Calculated properties

formula; space group; method; result
Pd5TlAs; P4/mmm, No. 123; r2SCAN+rVV10; "shear modulus of elasticity 49 GPa; modulus of elasticity in tension 132 GPa"
Li2BaY2ZrTe5; P3m1, No. 156; r2SCAN meta-GGA; magnetic moment per atom 0.00 μB/atom
BeSn(PO4)2; C2, No. 5; r2SCAN meta-GGA; calculated smallest direct band-gap energy Eg,dir 3.86 eV
SrMn2O3; Immm, No. 71; r2SCAN+U; "calculated density 5.18 g/cm^3; E_hull (compound itself excluded from the hull) 12 meV per atom"